At the PBEsol on r²SCAN geometries level, interstitial Ni diffusion in Ta2AlC (#194) (remark: not checked against measurements) shows a migration energy in the (001) plane of 0.97 eV, an upper bound on the migration barrier for three-dimensional diffusion of 7.23 eV and a highest saddle-point energy along the Ni diffusion path relative to bulk Ni of 0.95 eV.
At the optB86b-vdW on r²SCAN geometries level, Sc diffusing by the vacancy mechanism in Ti2CN (#141) (ordered compound, not a random alloy, X_Ti–V_Ti pair (X = migrating atom)) (remark: not checked against measurements; activation energies built on it missed their lab check) shows a barrier to long-range 3D migration of 4.51 eV and an energy of the highest solute–vacancy exchange transition state above the lowest-energy solute–vacancy pair of 4.36 eV.
At the PBEsol on r²SCAN geometries level, interstitial Mo diffusion in TiSi2 (#63) (a < c < b) (remark: not checked against measurements) shows a migration energy along [100] of 2.06 eV, a migration energy in the (010) plane of 2.06 eV, an upper bound on the migration barrier for three-dimensional diffusion of 3.37 eV and a highest saddle-point energy along the Mo diffusion path relative to bulk Mo of 6.00 eV.
According to RPBE, diffusion of the interstitial C in bulk RuAl (remark: the same calculation in r2SCAN missed its lab check) has an activation barrier for migration of 1.55 eV.
According to PBEsol on r²SCAN geometries, interstitial Re diffusion in Ti2AlC (#194) (remark: not checked against measurements) has a migration energy in the (001) plane of 0.76 eV, an upper bound on the migration barrier for three-dimensional diffusion of 6.72 eV and a highest saddle-point energy along the Re diffusion path relative to bulk Re of 2.59 eV.
According to PBEsol on r²SCAN geometries, Y diffusing by the vacancy mechanism in CoSi2 (#225) (on the Co sublattice, in a pair with one Co vacancy) (remark: not checked against measurements; activation energies built on it missed their lab check) has a barrier to long-range 3D migration of 2.76 eV and an energy of the highest solute–vacancy exchange transition state above the lowest-energy solute–vacancy pair of 2.81 eV.
At the RPBE level, diffusion of the pair of substitutional S and a vacancy on Al sites along the Σ5 (310)[001] symmetric tilt grain boundary in CsCl-type IrAl (remark: not checked against measurements) shows a migration energy along [001] of 1.64 eV.
At the PBEsol on r²SCAN geometries level, interstitial Be diffusion in V2N (#162) (remark: not checked against measurements) shows a migration energy in the (001) plane of 1.74 eV, a barrier to long-range 3D migration of 2.18 eV and a highest saddle-point energy along the Be diffusion path relative to bulk Be of 4.35 eV.
At the RPBE on r²SCAN geometries level, Re migration by the interstitial mechanism in ZrC (Fm-3m) (remark: not checked against measurements) shows a barrier to long-range 3D migration of 0.44 eV and a highest saddle-point energy along the Re diffusion path relative to bulk Re of 8.91 eV.
At the DFT (PBEsol) level, diffusion of the N vacancy in bulk rock-salt ZrN (remark: not checked against measurements) shows an activation barrier for migration of 3.62 eV.
According to DFT (r2SCAN), Ti migration by the interstitial mechanism in CaF2 (Fm-3m) (path: the lowest for long-range travel, charge +2) (remark: not checked against measurements) has a migration energy ΔEm of 3.44 eV and a migration volume (positive if pressure raises the barrier) of 11.5 Å3.
According to DFT (r2SCAN), diffusion of the pair of substitutional Sn and a vacancy on Si sites in bulk MnP-type NiSi (remark: not checked against measurements) has an activation barrier for migration of 1.47 eV.
At the DFT (r2SCAN) level, In-vacancy-assisted migration of In-site Hf in InP (path: the lowest for long-range travel, charge -2) shows a migration energy ΔEm of 1.60 eV.
According to hybrid DFT (HSE06), interstitial In diffusion in zircon (ZrSiO4) (path: the lowest for long-range travel along one line, charge +3) (remark: not checked against measurements) has a migration energy ΔEm of 0.25 eV.
According to PBEsol on r²SCAN geometries, interstitial Au diffusion in NbB2 (#191) (remark: not checked against measurements; a lower path may be missing) has a migration energy in the (001) plane of 4.01 eV, an upper bound on the migration barrier for three-dimensional diffusion of 4.55 eV, a highest saddle-point energy along the Au diffusion path relative to bulk Au of 13.05 eV and an interstitial migration energy Em along a path that never takes a substitutional site of 0.08 eV.
According to RPBE on r²SCAN geometries, Li diffusing by the vacancy mechanism in RhAl (#221) (on the Al sublattice, in a pair with one Al vacancy) (remark: not checked against measurements; activation energies built on it missed their lab check) has a barrier to long-range 3D migration of 2.01 eV and an energy of the highest solute–vacancy exchange transition state above the lowest-energy solute–vacancy pair of 1.59 eV.
According to DFT (r2SCAN), interstitial vanadium diffusion in Ta4N3 (#139) (vacancy-ordered B1 superstructure) (remark: not checked against measurements; the ideal crystal is unstable in this method) has a barrier to long-range 3D migration of 2.59 eV and a highest saddle-point energy along the V diffusion path relative to bulk V of 8.83 eV.
At the RPBE on r²SCAN geometries level, interstitial Cu diffusion in Ni3Si (#221) (remark: not checked against measurements) shows a migration energy in the (100) plane of 0.36 eV, a barrier to long-range 3D migration of 1.17 eV, a highest saddle-point energy along the Cu diffusion path relative to bulk Cu of 3.88 eV, a relative energy of the true interstitial configuration, referenced to the most stable configuration with the atom on a host site of 0.25 eV and an interstitial migration energy Em along a path that never takes a substitutional site of 0.98 eV.
According to PBEsol on r²SCAN geometries, Pt diffusing by the vacancy mechanism in NiSi2 (#225) (on the Si sublattice, in a pair with one Si vacancy) (remark: not checked against measurements; a lower, disordered structure isn't counted; an upper bound; activation energies built on it missed their lab check) has a barrier to long-range 3D migration of 1.81 eV and an energy of the highest solute–vacancy exchange transition state above the lowest-energy solute–vacancy pair of 0.96 eV.
According to RPBE, diffusion of the pair of substitutional Mn and a vacancy on Si sites along the coincidence interface of tetragonal MoSi2(110) with Ti-terminated TiN(111) (lattices matched 4:9 by surface cells, in-plane rotation 0.1°, TiN lattice strained to fit by 0.9% and 0.6%) (remark: the same calculation in r2SCAN missed its lab check; an idealized interface) has a migration energy along [-111] of 1.79 eV, an Em in the plane, perpendicular to [-111] of 1.79 eV, a lowest activation energy for migration along the boundary minus that in the bulk of 1.12 eV and a migration barrier in the easiest direction minus the bulk's, plus the segregation energy of -0.17 eV.
According to DFT (r2SCAN), diffusion of the interstitial O along the coincidence interface of RhAl(110) with O-terminated α-quartz SiO2(0001) (lattices matched 10:6 by surface cells, in-plane rotation 0°, SiO2 lattice strained to fit by 0.9% and -1.1%) (remark: this method missed its lab check; an idealized interface; metastable, as the host can rebuild around the defect; some host atoms leave their sites in the lowest form) has a migration energy along [001] of 1.58 eV, a migration energy along [1-10] of 1.29 eV, a lowest activation energy for migration along the boundary minus that in the bulk of 0.84 eV and a migration barrier in the easiest direction minus the bulk's, plus the segregation energy of -1.92 eV.
At the DFT (r2SCAN) level, diffusion of the pair of substitutional C and a vacancy on Si sites along the coincidence interface of tetragonal MoSi2(110) with Ta-terminated WC-type TaN(0001) (lattices matched 4:9 by surface cells, in-plane rotation 0.1°, TaN lattice strained to fit by 2.8% and 2.5%) (remark: this method missed its lab check; an idealized interface) shows a migration energy along [-111] of 2.60 eV, an Em in the plane, perpendicular to [-111] of 2.60 eV and a lowest activation energy for migration along the boundary minus that in the bulk of 1.34 eV.
At the HSE06 on r²SCAN geometries level, Al diffusing by the vacancy mechanism in HfC (#225) (on the C sublattice, in a pair with one C vacancy) (remark: not checked against measurements; a hybrid on so coarse a k-mesh is unreliable in a metal; activation energies built on it missed their lab check) shows a barrier to long-range 3D migration of 2.87 eV.
At the DFT (r2SCAN) level, interstitial Mo diffusion in NbSi2 (#180) (remark: not checked against measurements) shows a barrier to long-range 3D migration of 0.87 eV and a highest saddle-point energy along the Mo diffusion path relative to bulk Mo of 5.49 eV.
According to PBEsol on r²SCAN geometries, interstitial Na diffusion in NbC (#225) (remark: not checked against measurements; the ideal crystal is unstable in this method; sensitive to the numerical settings) has a barrier to long-range 3D migration of 1.90 eV, a highest saddle-point energy along the Na diffusion path relative to bulk Na of 11.01 eV and an interstitial migration energy Em along a path that never takes a substitutional site of 0.82 eV.
At the PBEsol on r²SCAN geometries level, Sc diffusing by the vacancy mechanism in Mo2C (#60) (substituting for Mo, with an Mo vacancy partner, cell setting a < c < b) (remark: not checked against measurements; activation energies built on it missed their lab check) shows a migration energy along [100] of 2.88 eV, an upper bound on the migration barrier within the (010) plane of 2.93 eV, an upper bound on the migration barrier for three-dimensional diffusion of 2.93 eV and an energy of the highest solute–vacancy exchange transition state above the lowest-energy solute–vacancy pair of 2.49 eV.
According to PBEsol on r²SCAN geometries, Rh diffusing by the vacancy mechanism in Ag (#225) (on the Ag sublattice, in a pair with one Ag vacancy) (remark: not checked against measurements) has a barrier to long-range 3D migration of 1.32 eV, an energy of the highest solute–vacancy exchange transition state above the lowest-energy solute–vacancy pair of 1.32 eV and a binding energy of the solute–vacancy pair (positive values mean binding) of 0.02 eV.
At the PBEsol on r²SCAN geometries level, interstitial In diffusion in ZrB2 (#191) (remark: not checked against measurements; a lower path may be missing) shows a migration energy in the (001) plane of 4.20 eV.
According to PBEsol on r²SCAN geometries, Ir diffusing by the vacancy mechanism in HfN (#225) (on the N sublattice, in a pair with one N vacancy) (remark: not checked against measurements; activation energies built on it missed their lab check) has a barrier to long-range 3D migration of 3.43 eV and an energy of the highest solute–vacancy exchange transition state above the lowest-energy solute–vacancy pair of 2.84 eV.
At the DFT (r2SCAN) level, Fe migration by the vacancy mechanism in Mo3Si (Pm-3n) (on Mo's site, paired with a vacancy of Mo) (remark: not checked against measurements; an upper bound; activation energies built on it missed their lab check) shows a barrier to long-range 3D migration of 2.38 eV and an energy of the highest solute–vacancy exchange transition state above the lowest-energy solute–vacancy pair of 1.62 eV.
At the DFT (r2SCAN) level, diffusion of the interstitial O along the coincidence interface of NiAl(110) with Ta-terminated WC-type TaN(0001) (lattices matched 13:20 by surface cells, in-plane rotation 16.1°, TaN lattice strained to fit by 1.5% and -0.6%) (remark: this method missed its lab check; an idealized interface) shows a migration energy along [001] of 1.98 eV, a migration energy along [1-10] of 1.98 eV, a lowest activation energy for migration along the boundary minus that in the bulk of 1.92 eV and a migration barrier in the easiest direction minus the bulk's, plus the segregation energy of -0.62 eV.
According to RPBE on r²SCAN geometries, Y diffusing by the vacancy mechanism in Ru2Al3 (#139) (on the Ru sublattice, in a pair with one Ru vacancy) (remark: not checked against measurements; an upper bound; activation energies built on it missed their lab check) has a migration energy in the (001) plane of 3.23 eV, an upper bound on the migration barrier for three-dimensional diffusion of 6.55 eV and an energy of the highest solute–vacancy exchange transition state above the lowest-energy solute–vacancy pair of 3.20 eV.